## PbFCl-type BaFI
PBEsol results
wavenumber of the lowest-lying optical phonon at the Brillouin zone centre (negative if imaginary): 65.97 cm-1
average high-frequency dielectric constant: 3.903
direction-averaged n(0): 1.976
refractive index difference ne − no: -0.048

## ScVH2 in Pmmm, No. 47
PBEsol results
wavenumber of the lowest-lying optical phonon at the Brillouin zone centre (negative if imaginary): 169.2 cm-1

## TiTaC2 in Pmmn, No. 59, uniaxial [100] strain of +0.8%
MACE-MPA-0 (machine-learned potential) results
wavenumber of the lowest-lying optical phonon at the Brillouin zone centre (negative if imaginary): 119.4 cm-1

## SrPd2As2 in I4/mmm, No. 139, pressurized to 2 GPa
LDA results
wavenumber of the lowest-lying optical phonon at the Brillouin zone centre (negative if imaginary): 37.86 cm-1

## SnSSe, two-dimensional structure, isotropic in-plane strain of +1.6%
PBE results
wavenumber of the lowest-lying optical phonon at the Brillouin zone centre (negative if imaginary): 124.8 cm-1

## BeHgS2 in P4/mmm, No. 123
PET-MAD-S 1.6 (machine-learned potential) results
wavenumber of the lowest-lying optical phonon at the Brillouin zone centre (negative if imaginary): -368.5 cm-1

## Ti2CoCu in P4/mmm, No. 123
EAM (force field) results
wavenumber of the lowest-lying optical phonon at the Brillouin zone centre (negative if imaginary): 38.46 cm-1

## GeSi5 in P3m1, No. 156, biaxially strained by +0.75% in the (0001) plane
GFN1-xTB (tight binding) results
wavenumber of the lowest-lying optical phonon at the Brillouin zone centre (negative if imaginary): 73.28 cm-1

## wurtzite aluminum antimonide in P6_3mc, No. 186
PET-OMat-S (machine-learned potential) results
wavenumber of the lowest-lying optical phonon at the Brillouin zone centre (negative if imaginary): 50.12 cm-1

## cobalt monogermanide in P2_13, No. 198, lattice fixed to that of CoSi
PET-OMat-S (machine-learned potential) results
wavenumber of the lowest-lying optical phonon at the Brillouin zone centre (negative if imaginary): 163.4 cm-1

## CdBe3SSe3 in R3m
PBEsol results
wavenumber of the lowest-lying optical phonon at the Brillouin zone centre (negative if imaginary): 82.33 cm-1
average high-frequency dielectric constant: 6.347
direction-averaged n(0): 2.519
refractive index difference ne − no: -0.009

## ordered In0.5Ga0.5N in P-4m2, No. 115, under biaxial strain of -3% in the (001) plane, other dimensions fixed
PBE results
wavenumber of the lowest-lying optical phonon at the Brillouin zone centre (negative if imaginary): 139.7 cm-1

## BiIn3Se2Te4, sheet
PET-MAD-S 1.6 (machine-learned potential) results
wavenumber of the lowest-lying optical phonon at the Brillouin zone centre (negative if imaginary): -60.79 cm-1

## α-TiAu
PBEsol results
wavenumber of the lowest-lying optical phonon at the Brillouin zone centre (negative if imaginary): 105.2 cm-1

## Hf3Bi2S3 in P-62m, No. 189
PET-OMAD-S (machine-learned potential) results
wavenumber of the lowest-lying optical phonon at the Brillouin zone centre (negative if imaginary): 79.67 cm-1

## Cs6CdZnBr10 in I-42m, No. 121
PET-OMAD-S (machine-learned potential) results
wavenumber of the lowest-lying optical phonon at the Brillouin zone centre (negative if imaginary): 21.21 cm-1